Calculated properties

When RuNi₈Se₈ (space group Fm-3m) is calculated with r²SCAN, the shear modulus is 51.5 GPa, the Young's modulus is 135 GPa, the Poisson's ratio (μ) is 0.31, the ρ is 7.01 g/cm3, the bulk modulus (K) is 115 GPa and the universal anisotropy is 0.14.

When Ga₂ZnCu₆ (space group C2/m) is calculated with r²SCAN, the Cu 3d PDOS at EF (states/eV/Cu atom) is 0.092, the Zn 3d PDOS at EF (states/eV/Zn atom) is 0.009, the Ga 4s PDOS at EF (states/eV/Ga atom) is 0.079 and the Ga 4p PDOS at EF (states/eV/Ga atom) is 0.43.

We ran r²SCAN on Zn₄NiBa (space group Immm) and found that its volume per atom is 20.8 A^3/atom.

When C₆H₄Br₂S (space group P2₁/c) is calculated with r2SCAN+rVV10, the conduction-band effective mass is 6.60 m₀.

When BiCd3GaO6 (space group R3m) is calculated with r²SCAN, the average net Bader charge per Bi atom is 1.93 e, the average net Bader charge per Cd atom is 1.25 e, the average net Bader charge per Ga atom is 1.91 e and the average net Bader charge per O atom is -1.26 e.

We ran r²SCAN on NaKRbH₃ (space group P2₁/m) and found that its volume per atom is 20.9 A^3/atom.

When PtTi₂N (space group R-3m) is calculated with r²SCAN, the density of electronic states at εF is 0.52 per eV per atom.

We ran r²SCAN on ZnNb₃Ta₄ (space group P4/mmm) and found that its reflectivity (450 nm) is 48 %, its reflectivity (550 nm) is 56 %, its reflectivity (633 nm) is 61 % and its reflectivity (650 nm) is 62 %.

We ran r²SCAN on YNi2IrB (space group P4/mmm) and found that its N(EF) including spin-orbit coupling is 0.32 per eV per atom and its cohesive energy with SOC is 5.67 eV per atom.

We ran r²SCAN on YScPtCu (space group Amm2) and found that its Im ε_inter at ħω = 3 eV is 8.8 and its Im ε_inter at ħω = 5 eV is 7.2.

When PaTm₃Tl₃S₈ (space group R-3m) is calculated with r2SCAN+rVV10, the ab-plane effective electron mass is 1.9 m₀ and the electron effective mass along the c axis is 1.4 m₀.

When HfSc₃Rb₃Se₈ (space group R-3m) is calculated with r2SCAN+rVV10, the mean Rb Bader volume is 27.8 Å^3, the mean Sc Bader volume is 10.8 Å^3, the mean Hf Bader volume is 13.4 Å^3 and the mean Se Bader volume is 35.5 Å^3.

When PdI4Br (space group Amm2) is calculated with r2SCAN+rVV10, the nearest-neighbour Pd–I distance is 2.63 angstrom, the nearest-neighbour I–Br distance is 2.67 angstrom and the shortest I–I distance is 2.86 angstrom.

When Al₁₀Ca₇ (space group R-3m) is calculated with r²SCAN, the Im ε_inter at ħω = 0.5 eV is 48, the Im ε_inter at ħω = 0.75 eV is 51, the Im ε_inter at ħω = 1 eV is 38, the Im ε_inter at ħω = 1.25 eV is 28, the Im ε_inter at ħω = 1.5 eV is 26 and the Im ε_inter at ħω = 2 eV is 19.

When NiRhGa2 (space group P4/mmm) is calculated with r²SCAN, the unscreened Drude plasma energy is 6.36 eV, the smallest eigenvalue of the unscreened plasma frequency tensor is 5.18 eV, the lowest plasmon energy is 17.93 eV, the percentage of solar radiation absorbed by an opaque slab is 42 %, the luminous transmittance of a 10 nm thick film is 30 % and the width of the energy range where the principal components of Re ε differ in sign is 0.00 eV.

We ran r²SCAN on La2CuIrO6 (space group P21/c) and found that its magnetic moment per atom is 0.20 μ_B/atom.

When C10H22Cl4Cu2N2 (space group P21/c) is calculated with HSE, the theoretical minimum direct band gap is 4.53 eV and the theoretical band gap including spin-orbit coupling is 4.51 eV.

We ran r2SCAN+rVV10 on C14H10AgN5O3S2 (space group P2/c) and found that its nitrogen 2p occupation number per atom is 2.9, its VBM-referenced center of mass of the occupied N 2p partial DOS is -6.06 eV, its hydrogen 1s occupation number per atom is 0.7, its VBM-referenced center of mass of the occupied H 1s partial DOS is -7.20 eV, its sulfur 3p occupation number per atom is 3.8 and its VBM-referenced center of mass of the occupied S 3p partial DOS is -4.24 eV.

We ran r²SCAN on SnRuTi (space group Pnma) and found that its formation energy from the elements is -0.41 eV per atom.

We ran r²SCAN on SrIr2 (space group P63/mmc) and found that its N(EF) including spin-orbit coupling is 0.86 per eV per atom.

We ran r2SCAN+U shifted to the HSE06 gap on Mn₃NaRb₂F₁₂ (space group P-1) and found that its static refractive index n(0) is 1.52, its optical dielectric constant is 2.30, its refractive index at 589 nm is 1.54, its static electronic birefringence is 0.036, its Δn(589 nm) is 0.028 and its Abbe number Vd is 25.

When Zn₂Cu (space group Cmcm) is calculated with r²SCAN, the nearest-neighbour Cu–Zn distance is 2.59 angstrom.

We ran r²SCAN on Bi₄Pd₂Ni (space group C2/m) (remark: metallic, and in good metals electrons carry most of the heat) and found that its Pugh's ratio B/G is 2.92, its speed of sound (longitudinal) is 3.17 km s⁻¹, its transverse wave speed cT is 1.54 km s⁻¹, its Debye sound velocity vD is 1.73 km s⁻¹, its Debye temp. is 180 K and its minimum lattice thermal conductivity is 0.43 W/(m·K).

When Zr₃Y₂Si₄ (space group P2₁/c) is calculated with r²SCAN, the volume-normalized absorption cross section of a small nanosphere in water (400–700 nm) is 14 μm²/μm³ and the volume-normalized absorption cross section of a small nanosphere in water (700–1350 nm) is 6.9 μm²/μm³.

When Co2NbSn (space group Fm-3m) is calculated with r²SCAN, the density of electronic states at εF is 0.35 per eV per atom.

We ran r²SCAN on TcO2 (space group P21/c) and found that its stiffness coefficient c44 is 160 GPa, its stiffness coefficient c55 is 77.9 GPa, its stiffness coefficient c66 is 217 GPa, its stiffness coefficient c15 is 13.3 GPa, its stiffness coefficient c25 is -34.8 GPa and its stiffness coefficient c35 is -8.9 GPa.

When iridium-193 Mössbauer spectra of Ir₄NiY₅ (space group P4/mmm) is calculated with r²SCAN, the site-averaged isomer shift δIS (rel. to Ir metal) is 1.38 mm/s.

When Bi₂MgCa₂ (space group Ibam) is calculated with r2SCAN+rVV10 shifted to the HSE06 gap, the RI at 589 nm (along a) is 4.36, the nb(589 nm) is 4.21 and the RI at 589 nm (along c) is 4.37.

We ran r²SCAN on RuEu₂H₆ (space group Fm-3m) and found that its first-order pressure coefficient of the electronic gap is -14.7 meV/GPa, its theoretical V(dE_g/dV) is 0.83 eV, its theoretical aV (lowest direct gap) is 0.76 eV, its logarithmic derivative of the magnetic moment with respect to volume is 0.02 and its bulk modulus (K) is 56.5 GPa.

When Pu₂PaK₃S₆ (space group C2/m) is calculated with r2SCAN+rVV10, the magnetic polarization J is 0.44 T and the spin polarisation at the Fermi level is 100 %.

When C₂H₆CdCl₂N₁₀ (space group P2₁/c) is calculated with r2SCAN+rVV10, the mean Cd Bader volume is 15.3 Å^3, the mean C Bader volume is 4.8 Å^3, the mean N Bader volume is 13.4 Å^3, the mean H Bader volume is 2.8 Å^3 and the mean Cl Bader volume is 30.7 Å^3.

When InAg₂PdBa (space group Imm2) is calculated with r²SCAN, the reflectivity (450 nm) is 53 %, the reflectivity (550 nm) is 60 %, the reflectivity (633 nm) is 65 % and the reflectivity (650 nm) is 66 %.